{"compound": "tetragonal Ir3InGa2", "space_group": "P4/mmm", "method": "r2SCAN meta-GGA", "gallium 4s occupation number per atom": 1.0, "Ga 4s-band center vs. EF (occupied states) [eV]": -8.38, "gallium 4p occupation number per atom": 2.2, "Ga 4p-band center vs. EF (occupied states) [eV]": -5.15}